First-principles data

[r²SCAN+SOC] IrLa8Pt2Ru in P2/m: near-Fermi-level density of states (DOS, window half-width ≈ 0.4 eV) = 0.915 states/eV per atom
[optB88-vdW] Si6TaV2 in C222: near-Fermi-level density of states (DOS, window half-width ≈ 0.4 eV) = 0.399 states/eV per atom
[r2SCAN] Al5CuRh6 in C2/m, neutral point defect Rh(Al) (site 1 of 3), 36-atom supercell: near-Fermi-level density of states (DOS, window half-width ≈ 0.4 eV) = 0.369 states/eV per atom
[vdW-DF3-opt1] AlCu3 in Pmmn, point defect Au(Cu) (site 2 of 2), 1/24 substitution: near-Fermi-level density of states (DOS, window half-width ≈ 0.4 eV) = 0.305 states/eV per atom
[r²SCAN+SOC] Al7AuSr2 in P4mm, neutral point defect Sr(i), 40-atom supercell: near-Fermi-level density of states (DOS, window half-width ≈ 0.4 eV) = 0.279 states/eV per atom
[PBEsol] NbRh3 in Pm-3m, Na substituting for Nb, 25% Na: near-Fermi-level density of states (DOS, window half-width ≈ 0.4 eV) = 0.857 states/eV per atom
[LDA] Ti6WIr5 in Cmmm, neutral Ir vacancy (site 2 of 3), 36-atom cell: near-Fermi-level density of states (DOS, window half-width ≈ 0.4 eV) = 0.773 states/eV per atom
[GAM] GeLa2Zn3 in Pmm2, point defect Hg(Zn) (next to 2 Ge and 1 Zn), 1/12 substitution: near-Fermi-level density of states (DOS, window half-width ≈ 0.4 eV) = 0.929 states/eV per atom